Calculated properties

amorphous InGaZnO_x (In/Ga/Zn molar ratio 1/4/1), In atom (bonded to 5 O and 1 H; to 6 O without the defect; 1.87 Å from the defect) at interstitial H (charge -1; as H on metal; nearest metals Zn at 1.8 Å, In at 1.9 Å, Ga at 2.9 Å, Zn at 2.9 Å and In at 3.1 Å) by HSE06 on r2SCAN geometries (remark: such values missed their lab check, which had only other elements; a learned potential made the glass; usually not the lowest form at this charge) → C_Q (e²qQ/h) of ¹¹⁵In -214 MHz
amorphous In-Ga-Zn oxide (In:Ga:Zn = 4:1:1), In atom (bonded to 6 O; 2.85 Å from the defect) at interstitial H (charge -1; as a hydroxyl; nearest metals Ga at 2.4 Å, In at 2.7 Å, In at 2.7 Å, In at 2.9 Å and In at 3.1 Å) by r²SCAN (remark: such values missed their lab check, which had only other elements; a learned potential made the glass; metals trap two of the electrons, and in HSE06 such forms are almost never as stable as charge +1; includes a lasting rearrangement of the glass) → C_Q (e²qQ/h) of ¹¹⁵In -285 MHz, η (EFG) 0.62
amorphous In-Zn mixed oxide with a molar In-to-Zn ratio of 5:1, In atom (bonded to 5 O; 3.29 Å from the defect) at interstitial H (charge -1; as a hydroxyl; nearest metals In at 2.6 Å, In at 2.6 Å, In at 2.7 Å, Zn at 2.9 Å and In at 2.9 Å) by r²SCAN (remark: such values missed their lab check, which had only other elements; a learned potential made the glass; it may ionize in a larger cell; metals trap two of the electrons, and in HSE06 such forms are almost never as stable as charge +1; includes a lasting rearrangement of the glass) → C_Q (e²qQ/h) of ¹¹⁵In -179 MHz, η (EFG) 0.83
amorphous In-Ga-Zn oxide (In:Ga:Zn = 5:1:6), In atom (with a share of the trapped electrons; neighbours O at 2.17, 2.19, 2.20, 2.27 and 2.38 Å; nearest metal Zn at 2.71 Å; 2.01 Å from the defect) at an O vacancy holding one H (charge -1; as H on metal; the missing O was bonded to 1 In, 1 Ga and 2 Zn; nearest metals Ga at 1.5 Å, Zn at 1.9 Å, In at 2.0 Å, Zn at 2.7 Å and Zn at 2.8 Å) by r²SCAN (remark: such values missed their lab check, which had only other elements; a learned potential made the glass; it may ionize in a larger cell; metals trap two of the electrons, and in HSE06 such forms are almost never as stable as charge +1) → C_Q (e²qQ/h) of ¹¹⁵In -197 MHz, η (EFG) 0.69
amorphous In-Zn mixed oxide with a molar In-to-Zn ratio of 1:2, In atom (bonded to 5 O; 2.46 Å from the defect) at interstitial H (charge +1; as a hydroxyl; nearest metals Zn at 2.2 Å, In at 2.5 Å, In at 2.7 Å, Zn at 2.8 Å and Zn at 2.9 Å) by HSE06 on r2SCAN geometries (remark: such values missed their lab check, which had only other elements; a learned potential made the glass) → C_Q (e²qQ/h) of ¹¹⁵In -99 MHz
amorphous In-Ga-Zn oxide (In:Ga:Zn = 3:1:1), In atom (bonded to 5 O; to 6 O without the defect; 2.73 Å from the defect) at an O vacancy holding one H (charge +1; as H on metal; the missing O was bonded to 2 In and 2 Zn; nearest metals Zn at 1.7 Å, Zn at 1.8 Å, In at 2.5 Å, In at 2.7 Å and Zn at 3.6 Å) by r²SCAN (remark: such values missed their lab check, which had only other elements; a learned potential made the glass) → C_Q (e²qQ/h) of ¹¹⁵In 177 MHz, η (EFG) 0.44
amorphous In-Ga mixed oxide with a molar In-to-Ga ratio of 1:5, In atom (bonded to 5 O; 3.94 Å from the defect) at an O vacancy holding two H (charge 0; as two H on metals; the missing O was bonded to 3 Ga; nearest metals Ga at 1.9 Å, Ga at 2.0 Å, Ga at 2.1 Å, Ga at 3.7 Å and Ga at 3.9 Å) by LAK on r2SCAN geometries (remark: such values missed their lab check, which had only other elements; a learned potential made the glass) → C_Q (e²qQ/h) of ¹¹⁵In 100 MHz
In2O3 with an amorphous structure, In atom (with a share of the trapped electrons; neighbours O at 2.08, 2.13, 2.17 and 2.59 Å; nearest metal In at 2.89 Å; 1.43 Å from the defect) at an O vacancy with one H 3.3 Å away (charge -1; as H on metal; the missing O was bonded to 3 In; the metals nearest to the vacant site are In at 1.4 Å, In at 1.9 Å, In at 2.3 Å, In at 3.1 Å and In at 3.8 Å) by r²SCAN (remark: such values missed their lab check, which had only other elements; a learned potential made the glass; metals trap two of the electrons, and in HSE06 such forms are almost never as stable as charge +1) → C_Q (e²qQ/h) of ¹¹⁵In 245 MHz, η (EFG) 0.68